r2SCAN run on AsHgS₃Tl in Cmce, cadmium-for-thallium substitution (Cd_Tl), 12.5% Cd finished: lattice parameter a = 8.449 angstrom, cell parameter along the b axis = 8.965 angstrom, lattice parameter c = 16.48 angstrom, average distance from the dopant site to its 9 nearest neighbors = 3.164 angstrom, atomic volume change ΔΩ/Ω0 = -0.685 %
r2SCAN+D3(BJ)-ATM run on AuCu in I4₁/amd, (101) facet, 10.3 Å film finished: work function φ = 4.70 eV
GAM run on SrYSb in I4/mmm finished: K0 = 34 GPa
r2SCAN+D3(BJ) run on Zr2TiN2 in C2/m, (100) surface, 9.2 Å film finished: DOS near EF (about ±0.2 eV) = 0.801 states/eV per atom
rVV10 run on W4STe7 in Pm, neutral S-on-Te antisite (site 5 of 7), 24-atom cell, from the pure elements finished: formation energy E_f = -1.27 eV
PBEsol+D3(BJ) run on CdI₆Pb₂ in P3̄1m, nanosheet, 1 layer finished: calculated minimum direct band gap = 2.679 eV
rev-vdW-DF2 run on BaF₆Si in Fm3̄m, (110) facet, 6.0 Å film finished: specific surface energy = 0.49 J m-2
r2SCAN run on Mo2C in Pnnm, (010) surface, 10.4 Å film finished: avg. NN distance rNN = 2.077 angstrom, height difference between the highest and lowest nuclei in the film = 9.012 angstrom, shortest interatomic distance = 2.020 angstrom